{"formula": "amorphous InGaZnO4 of low density (5.53 g/cm³)", "case": "H atom (of a hydroxyl; nearest O at 0.968 and 2.86 Å; its O has Ga at 1.93 Å (which has 4 O), Zn at 2.03 Å (5 O)) at interstitial H (charge -1; as a hydroxyl; nearest metals Ga at 2.4 Å, Zn at 2.5 Å, In at 3.1 Å, Ga at 3.4 Å and Zn at 3.6 Å)", "xc": "LAK on r2SCAN geometries", "remark": "such values missed their lab check, which had only other elements; a learned potential made the glass; metals trap two of the electrons, and in HSE06 such forms are almost never as stable as charge +1; includes a lasting rearrangement of the glass", "²H QCC (C_Q) [MHz]": 0.296, "quadrupolar asymmetry": 0.04}
{"formula": "Bi on the Hf sublattice at the 180° domain boundary on (010) in polar orthorhombic Hf₀.₅Zr₀.₅O₂ (Pca2_1, No. 29)", "case": "with the tetragonal pattern reversed and the polar layers in register, which is locally Pbca, cations ordered in planes that alternate along c, charge -1, defect at (0, 0, 0) of the non-polar parent's cell, one defect per 53 Å² of wall, wall moving with oxygen crossing the cation plane", "xc": "PBEsol on r2SCAN+rVV10 geometries", "remark": "not checked against measurements; uncorrected for its images' field, which can attract the wall", "barrier to the wall stepping through the defect in the more favourable direction [eV]": 0.774, "activation energy for the domain wall to step through the defect (harder direction) [eV]": 0.840, "highest overall energy barrier for domain-wall motion past the defect in the easier direction [eV]": 0.804, "largest overall uphill energy for the domain wall to get past the defect, harder of the two directions [eV]": 0.871}
{"formula": "methylated a-SiO₂ slab modeling SiOCH, bearing 2.8 Si-CH₃ groups and 1.4 OH groups per nm²", "case": "C6H6 adsorbed, 1.45 nm² cell", "xc": "transition-state theory on rev-vdW-DF2//r2SCAN+rVV10", "remark": "not checked against measurements; one patch of a glass that a learned potential made; the slab may have a lower form", "molecular desorption activation energy from the local Arrhenius slope at 250 °C [eV]": 0.42, "log10 k_des (k_des in s⁻¹) for desorption of the intact molecule at 150 °C": 10.0, "log10 k_des (k_des in s⁻¹) for desorption of the intact molecule at 250 °C": 11.0, "log10 k_des (k_des in s⁻¹) for desorption of the intact molecule at 350 °C": 11.6, "log10 k_des (k_des in s⁻¹) for desorption of the intact molecule at 450 °C": 12.1}
{"formula": "the reaction BH3* → BH2* + H* on Mo(321)", "xc": "optB88-vdW//rev-vdW-DF2", "remark": "not checked against measurements", "reaction energy with each species adsorbed separately [eV]": -0.65}
{"formula": "Ru(0001)-(2×2) with 0.25 ML of O in hcp sites", "case": "C atom (bonded to 3 H and C; 2.4 Å above the adsorbate-free surface's top heavy atom) of intact adsorbed C2H6, coverage 0.99 per nm²", "xc": "r2SCAN on r2SCAN+rVV10 geometries", "ground-state q_Bader(C) [e]": 0.04, "final-state partial charge on C from Bader analysis, including the charge of the core hole [e]": -1.11, "adsorbate's uptake of Bader electrons in response to core ionisation (overstates the charge transfer)": 0.23}
{"formula": "gas-phase dissociative electron attachment e⁻ + SiMe3(NiPr2) → SiMe2(NiPr2)⁻ + CH3", "xc": "ωB97M-V//ωB97X-D3(BJ)", "remark": "not checked against measurements", "minimum energy thermochemically required for the reaction at 0 K [eV]": 2.93}
{"formula": "decomposition SiF₄* → SiF₃* + F* over MnP-structured RhSi (011), Si termination, axes b < a < c", "xc": "rev-vdW-DF2", "r(F···Si) of the scissile bond in the transition structure [angstrom]": 1.73, "ν_imag of the transition state (magnitude, slab frozen) [cm⁻¹]": 111, "q_Bader(ads) at the TS [e]": -0.43, "zero-point vibrational energy correction to the forward reaction barrier [eV]": -0.04}
{"formula": "amorphous Si₃N₄ with 4.3 NH₂ and 4.3 NH per 100 Å² of surface", "case": "(1-ethyl-1,4-cyclohexadiene)(ethylbenzene)ruthenium adsorbed, 1.16 nm² cell", "xc": "HSE06-D3(BJ)//r2SCAN+rVV10", "remark": "not checked against measurements; crowded by its periodic images; one patch of a glass that a learned potential made; the slab has a lower form", "adsorption energy for molecular (undissociated) adsorption, negative if favorable [eV]": -1.16}